Computed values

optB88-vdW predicts that Rh substituting for Pt in 1T-PtSe2 in P-3m1 (1 in 9) (remark: doubtful: it includes the strain energy of another functional's geometry) has a substitution energy of -0.3 eV.
optPBE-vdW predicts that V substituting for W in CaWO4 in C2/c (1 in 4) has a substitution energy of 1.7 eV.
PET-OMat-S (machine-learned potential) gives the Rh_Si defect in Zn2SiO4-II (1 of 6 replaced) a substitution energy of 9.0 eV.
PBEsol predicts that the Si_Ga defect in MgGa3 in #221 (1 of 24 replaced) has a substitution energy of 0.5 eV.
HSE06 gives the Pt_Ni defect in PdCo2NiGe2 in #156 (1 of 6 replaced) (remark: doubtful: it includes the strain energy of another functional's geometry) a substitution energy of -0.3 eV.
PET-OMat-S (machine-learned potential) gives the Pb_Sn defect (6-fold site) in Ir2PdSn4 in #166 (1 of 16 replaced) a substitution energy of 0.6 eV.
HSE06 gives the Ag_Ni defect in Hf2NiAsP in #194 (1 of 6 replaced) (remark: doubtful) a substitution energy of 3.4 eV.
BEEF-vdW predicts that the Ti_Zr defect in Hf4ZrC4N in #160 (1 of 4 replaced) (remark: doubtful: it includes the strain energy of another functional's geometry) has a substitution energy of 0.5 eV.
r²SCAN gives the Ti_Zr defect (12-fold site) in Zr3Ni4Si4 in #71 (1 of 9 replaced) a substitution energy of 0.4 eV.
LDA predicts that the Fe_In defect (next to 2 N and 2 P) in In3NP2 in #119 (1 of 15 replaced) (remark: doubtful: it includes the strain energy of another functional's geometry) has a substitution energy of 1.2 eV.
LDA gives Ca substituting for Mg in MgMnSn in P4/nmm (1 in 8) (remark: doubtful: it includes the strain energy of another functional's geometry) a substitution energy of -0.6 eV.
r2SCAN+rVV10+SOC predicts that the Sb_S defect in AgCu2TiS4 in #121 (1 of 16 replaced) (remark: doubtful: it includes the strain energy of another functional's geometry) has a substitution energy of 1.6 eV.
LDA gives the Ni_Ge defect in Zr4Co7Ge6 in #229 (1 of 12 replaced) (remark: doubtful: it includes the strain energy of another functional's geometry) a substitution energy of 1.6 eV.
optB88-vdW predicts that the Si_As defect in BaSbAs in #156 (1 of 9 replaced) (remark: doubtful: it includes the strain energy of another functional's geometry) has a substitution energy of 0.8 eV.
SevenNet-0 (machine-learned potential) gives the In_Si defect in CdSiAs2 in #115 (1 of 8 replaced) a substitution energy of 0.1 eV.
PBEsol predicts that the Sb_Zn defect in Zn2Ti3O8 in #12 (1 of 4 replaced) has a substitution energy of 2.0 eV.
r²SCAN predicts that the Ni_Fe defect in FeCoAs in #189 (1 of 9 replaced) has a substitution energy of -0.2 eV.
PBEsol gives the In_Au defect in TiAu4 in #12 (1 of 24 replaced) a substitution energy of 0.8 eV.
PET-OMAD-S (machine-learned potential) gives the Hf_Zr defect in Zr2Rh2Ag in #127 (1 of 12 replaced) a substitution energy of 0.0 eV.
rev-vdW-DF2 predicts that N substituting for C (site 3 of 5) in Nb2Si3C5 in P3m1 (1 in 20) (remark: doubtful: it includes the strain energy of another functional's geometry) has a substitution energy of -2.1 eV.
r²SCAN gives the Ni_Al defect (site 2 of 7) in Hf5Al11 in #99 (1 of 22 replaced) a substitution energy of -0.1 eV.
HSE06 predicts that W substituting for Mo (next to 3 S and 3 Se) in TaMoS3Se in P1 (1 in 4) (remark: doubtful: it includes the strain energy of another functional's geometry) has a substitution energy of 0.2 eV.
HSE06 gives the Sr_La defect in BaLa2ZnS5 in #140 (1 of 8 replaced) a substitution energy of 2.7 eV.
PBEsol predicts that the Mg_Ag defect in Pd4AgZn5 in #123 (1 of 4 replaced) has a substitution energy of -0.1 eV.
PET-OMat-S (machine-learned potential) gives the Co_Fe defect in Nb6FeSn in #200 (1 of 4 replaced) a substitution energy of 0.0 eV.
MACE-MPA-0 (machine-learned potential) gives S substituting for O (site 1 of 4) in CsB2TaO6 in Pmn21 (1 in 24) a substitution energy of 3.8 eV.
HSE06 gives the As_Se defect in Pb2SnS2Se in #164 (1 of 4 replaced) (remark: doubtful: it includes the strain energy of another functional's geometry) a substitution energy of 1.7 eV.
HSE06 gives the Ge_Al defect in MnIr3Al2 in #164 (1 of 12 replaced) (remark: doubtful: it includes the strain energy of another functional's geometry) a substitution energy of 1.4 eV.
LDA predicts that the Li_Ag defect in AgCu6 in #139 (1 of 5 replaced) (remark: doubtful: it includes the strain energy of another functional's geometry) has a substitution energy of -1.0 eV.
MS0 predicts that Cd substituting for Ga in MgGa2SiN4 in I-42m (1 in 10) (remark: doubtful: it includes the strain energy of another functional's geometry) has a substitution energy of 3.9 eV.
r2SCAN+D3(BJ) predicts that the Zn_Ge defect (6-fold site) in post-titanite CaGe2O5 (1 of 8 replaced) has a substitution energy of 4.4 eV.
PBEsol gives the Ca_Mg defect (14-fold site) in Mg3Ag4Al in #139 (1 of 15 replaced) a substitution energy of 0.4 eV.